Calculated properties

crystal	space group	theory	absorption threshold for vertical transitions at α = 1 μm⁻¹ [eV]	theoretical E_onset − E_g [eV]	absorption threshold for vertical transitions at α = 10 μm⁻¹ [eV]	direct-transition absorption coefficient α(589 nm) [per μm]	theoretical maximum power conversion efficiency of a 0.5 μm thick solar cell from direct absorption [%]
C14H16N2S4	C2/c	r²SCAN+rVV10 shifted to the HSE06 gap	4.55	0.17	4.90	0.00	0.0
GdYF6	P-6	r²SCAN shifted to the HSE06 gap	10.10	0.17	10.21	0.00	0.0
ordered Rb0.5Li0.5YO2	Cmcm	r²SCAN shifted to the HSE06 gap	5.69	0.53	6.10	0.00	0.0
NaBiCr2O8	I-4m2	r²SCAN shifted to the HSE06 gap	3.84	0.26	3.88	0.00	0.2